Calculated properties

TiPt2Ni in I4/mmm by r2SCAN meta-GGA -> density of states within about 0.2 eV of the Fermi level 0.630 states/eV per atom, mean Fermi velocity 3.217 10⁵ m/s, Drude plasma energy (mean over directions) 4.061 eV, Drude plasma energy (in the basal plane) 3.765 eV, Drude plasma energy (along c) 4.597 eV, resistivity times mean free path, ρλ (mean over directions) 13.78 10⁻¹⁶ Ω m²
WTaRh6 in P-6m2, hexagonal by WC -> density of states within about 0.2 eV of the Fermi level 0.643 states/eV per atom
Heusler Co2MnGa in Fm-3m, +1.6% uniaxial strain along [110], other dimensions held by HSE06 hybrid DFT -> density of states within about 0.2 eV of the Fermi level 0.262 states/eV per atom, spin polarisation near the Fermi level -4.94 %, largest spin moment on one atom 4.020 μB; vs experimental value: unstrained Co2MnGa (L21, Fm-3m): ordered moment 3 μB (for Mn)
Sc3AsS2 in Immm, orthorhombic by MS-PBEl -> density of states within about 0.2 eV of the Fermi level 0.443 states/eV per atom
Ir3In2Al in P4/mmm, tetragonal, (001) plane strained biaxially by +2.4% by DFT (PBEsol) -> density of states within about 0.2 eV of the Fermi level 0.324 states/eV per atom, energy relative to the unstrained cell 13.58 meV/atom, mean in-plane stress, positive in tension 5.606 GPa
CaNiPN in P4/nmm, tetragonal by vdW-DF-cx -> density of states within about 0.2 eV of the Fermi level 0.393 states/eV per atom
Sr2NiCuAs2 in P-6m2, hexagonal by GAM -> density of states within about 0.2 eV of the Fermi level 0.560 states/eV per atom
SrAgGa in Imm2, orthorhombic by HSEsol -> density of states within about 0.2 eV of the Fermi level 0.398 states/eV per atom